DFT results

a-HfO₂ slab with 6.7 surface OH per nm², reaction O-H* + GaCl3 → O-GaCl2* + HCl at a full inhibitor layer of (dimethylamino)trimethylsilane (bound by SiMe3(NMe2) + H* → SiC3H9* + C2H7N; 2.5 per nm²), 1.19 nm² supercell
functional: HSE06-D3(BJ)//r2SCAN+rVV10
remark: not checked against measurements; from a constrained structure, not a true saddle; one patch of a glass that a learned potential made; the top may be a constrained point on the way into the layer
energy of the transition state with respect to the separated reactants: -0.53 eV
TS energy on the inhibited surface relative to that on the uninhibited surface, each at its best site: 0.82 eV

a-SiO₂ slab with 4.1 surface OH per nm², reaction O-H* + CoCp(CO)2 → O-Co(CO)2* + CpH (CoCp(CO)2 = dicarbonyl(cyclopentadienyl)cobalt) at a full inhibitor layer of (dimethylamino)trimethylsilane (bound by SiMe3(NMe2) + H* → SiC3H9* + C2H7N; 2.8 per nm²), less one molecule per cell,, A = 1.45 nm², P = 10 Pa
functional: transition-state theory on optB88-vdW//r2SCAN+rVV10
remark: not checked against measurements; one patch of a glass that a learned potential made; the slab has a lower form; with estimated vibrations
base-10 logarithm of the unimolecular rate constant from the adsorbed state in s⁻¹ at 250 °C: -7.3